At the MACE-MPA-0 (machine-learned potential) level, CuPt-ordered GaP0.5As0.5 (remark: without LO-TO splitting) shows a highest zone-center phonon frequency of 335 cm-1.
At the PET-MAD-S 1.6 (machine-learned potential) level, Na3F2Cl (C2/m, #12) shows a formation energy of -2.61 eV/atom.
According to PET-OMat-S (machine-learned potential), Sr4HgSnS6 (P-3m1) has a lowest optical phonon at the zone centre (negative if imaginary) of 17.18 cm⁻¹.
According to SCAN, CrWN2 (P3m1, #156) has a theoretical band gap of 0.00 eV.
At the r2SCAN+rVV10 level, ScAuTe2 (P-3m1, #164) shows a formation energy of -0.78 eV/atom.
According to PET-OMAD-S (machine-learned potential), defect chalcopyrite Ga2ZnSe4 (I-4, #82) has a formation energy of -0.62 eV/atom.
At the PBEsol level, ordered InTe0.5S0.5 (Fmmm, #69) shows a volume of 27.8 Å³/atom.
According to PBE, Nd4Mn2CoGa16 (P4/mmm) has a formation energy of -0.43 eV/atom.
According to PBE, MnLuGe (Pnma, #62) has a lattice constant a of 6.879 Å, a lattice constant b of 4.055 Å and a lattice constant c of 7.875 Å.
At the r2SCAN+rVV10 level, BiSbSe3 (R3m, #160) shows a theoretical band gap of 0.36 eV.
According to PET-OMat-S (machine-learned potential), Al2NbCs3Si3 (P-62m, #189) has a formation energy of 0.27 eV/atom.
At the r2SCAN+D3(BJ)-ATM level, ZnCaO2 (R3m, #160) (R3m chemical order, 38% hetero-pairs) shows a theoretical band gap of 2.96 eV.
At the HSE06@PBE level, AlInO3 (R-3c, #167) shows a theoretical band gap of 3.78 eV.
At the PBEsol level, AlTlPAs (Pmn21, #31) shows a formation energy of -0.14 eV/atom.
At the PBE level, CoSrOS (Pmmm, #47) (under 4 GPa pressure) shows a net magnetic moment of 0.54 μB/atom.
According to PET-MAD-S 1.6 (machine-learned potential), ordered Ta0.5Nb0.5N (P-6m2, #187) (under 12 GPa pressure) has a volume of 10.2 Å³/atom.